{"compound": "triclinic KYIn2I3Cl3", "space_group": "#1", "method": "r²SCANh", "remark": "doubtful: the cell and its end members may not have kept one structure", "excess enthalpy over a mechanical mixture of R3 KYIn2Cl6 and R3 KYIn2I6 [meV/atom]": -5.711}